ordered Mg0.25Hg0.25Zn0.375Cd0.125S in #6 by r2SCAN -> E_form -0.9 eV per atom
AgNiCo8 in #156 by EAM (force field) -> frequency of the lowest Γ-point optical mode (negative values denote imaginary frequencies) 38.01 cm^-1
CSe2 in P-3m1 by HSE12s -> calculated band-gap energy 0.0 eV
PuCs2O2Cl4 in #12 by PBEsol+SOC -> magnetization M 0.2 Bohr magnetons per atom